Simulation summary

hybrid DFT (HSE06) gives Fr4AgBr3 [Cmmm] a volume per atom of 54.6 A^3/atom.